Calculated properties

According to PBEsol, the (0001) surface of C40 NbSi2 (P6422) (11.0 Å film) has a mean distance to the nearest neighbour of 2.574 Å, a distance between the film's outermost nuclei of 8.838 Å and a shortest distance between two atoms of 2.545 Å.

At the r2SCAN level, the (0001) surface of ThCd3 (P63/mmc) (7.3 Å film) shows a mean distance to the nearest neighbour of 3.125 Å, a distance between the film's outermost nuclei of 5.034 Å and a shortest distance between two atoms of 3.094 Å.

At the PBEsol level, the (100) surface of LaCuCoGe2 (I-4m2) (4.1 Å film) shows a mean distance to the nearest neighbour of 2.380 Å, a distance between the film's outermost nuclei of 2.988 Å and a shortest distance between two atoms of 2.338 Å.

At the PBEsol level, a NaCl-type BaTe(110) slab (7.4 Å thin film) shows a mean distance to the nearest neighbour of 3.423 Å, a distance between the film's outermost nuclei of 4.887 Å and a shortest distance between two atoms of 3.381 Å.

At the PBEsol level, the (0001) surface of beta-Si3N4 (P63/m) (5.8 Å film) shows a mean distance to the nearest neighbour of 1.670 Å, a distance between the film's outermost nuclei of 4.861 Å and a shortest distance between two atoms of 1.619 Å.

According to PBE+D3(BJ), a nanosheet of MoOS (P4/nmm) (layer number N = 1) has a mean distance to the nearest neighbour of 2.251 Å, a height between the outermost atoms of 5.097 Å and a lattice constant a of 3.218 Å.

At the LDA level, a Ca2Au2Pb(100) slab (P4/mbm) (7.8 Å thin film) shows a mean distance to the nearest neighbour of 2.902 Å, a distance between the film's outermost nuclei of 6.201 Å and a shortest distance between two atoms of 2.825 Å.

According to PBE, a MgO(001) slab (Fm-3m) (12.8 Å thin film) has a mean distance to the nearest neighbour of 2.121 Å, a distance between the film's outermost nuclei of 10.69 Å and a shortest distance between two atoms of 2.108 Å.

At the PBE level, a KO3Cl(100) slab (Pnma) (20.7 Å thin film) shows a mean distance to the nearest neighbour of 1.788 Å, a distance between the film's outermost nuclei of 19.02 Å and a shortest distance between two atoms of 1.507 Å.

According to PBE, the (100) surface of In2GaTe3 (Immm) (6.5 Å film) has a mean distance to the nearest neighbour of 3.018 Å, a distance between the film's outermost nuclei of 4.329 Å and a shortest distance between two atoms of 2.914 Å.

At the PBE level, a ScNbSi2(100) slab (Pmn21) (9.2 Å thin film) shows a mean distance to the nearest neighbour of 2.517 Å, a distance between the film's outermost nuclei of 7.621 Å and a shortest distance between two atoms of 2.395 Å.

According to LDA, a L10 NiCu(110) slab (3.4 Å thin film) has a mean distance to the nearest neighbour of 2.357 Å, a distance between the film's outermost nuclei of 1.731 Å and a shortest distance between two atoms of 2.315 Å.